DFT results

rhombohedral ordered In0.75Ga0.25Se0.75S0.25 (No. 160), +2.4% shear strain between [11-20] and [0001] by r2SCAN+D3(BJ) => nearest-neighbor distance averaged over all atoms 2.568 Å, shortest Se–neighbor distance in the first coordination shell 2.509 Å, d_max from Se to its first coordination shell 2.621 Å
RePtS2Se2 (Cm), on the lattice of TaPtS2Se2 by r2SCAN+D3(BJ) => nearest-neighbor distance averaged over all atoms 2.392 Å, ⟨dNN⟩ (Re site, 8-fold coordination) 2.590 Å
TaSiCSn (Pmm2), on the lattice of PbSiCSn by DFT-r2SCAN => nearest-neighbor distance averaged over all atoms 2.380 Å, ⟨dNN⟩ (Ta site, 8-fold coordination) 3.171 Å
wurtzite indium(III) arsenide, +1.6% biaxial strain in the (10-10) plane, other dimensions held by DFT-r2SCAN => nearest-neighbor distance averaged over all atoms 2.664 Å, shortest As–neighbor distance in the first coordination shell 2.664 Å, d_max from As to its first coordination shell 2.687 Å
zinc-blende HgSe (F-43m), +1.5% shear strain between [001] and [110] by DFT-r2SCAN => nearest-neighbor distance averaged over all atoms 2.681 Å, shortest Se–neighbor distance in the first coordination shell 2.681 Å, d_max from Se to its first coordination shell 2.682 Å
tetragonal Ta2W2Co (No. 139), on the lattice of Ta2W2Ru by DFT-r2SCAN => nearest-neighbor distance averaged over all atoms 2.723 Å, ⟨dNN⟩ (Co site, 8-fold coordination) 2.719 Å
trigonal NaAgBaFeV2O8 (No. 156), +2% biaxial strain in the (0001) plane, other dimensions held by DFT-HSE06 => nearest-neighbor distance averaged over all atoms 1.892 Å
tetragonal aluminium sulfide (No. 109), on the lattice of Al2Se3 by DFT-HSE06 => nearest-neighbor distance averaged over all atoms 2.266 Å, d_avg (S site to first-shell neighbours) 2.320 Å